First-principles data

With harmonic transition-state theory on RPBE//rev-vdW-DF2, we obtain for Rh(111): cyclo[CH(O)CH2CHCHCHCH]* → cyclo[CH(O)CHCHCHCHCH]* + H* (remark: the saddle is mainly another motion than the bond's breaking) a log10 of the forward rate constant in s⁻¹ (200 °C) of 8.8, a log10 of the forward rate constant in s⁻¹ (300 °C) of 9.5, a log10 of the forward rate constant in s⁻¹ (400 °C) of 10.0 and a log10 of the backward rate constant in s⁻¹ (300 °C, per site at unit coverages) of 4.6.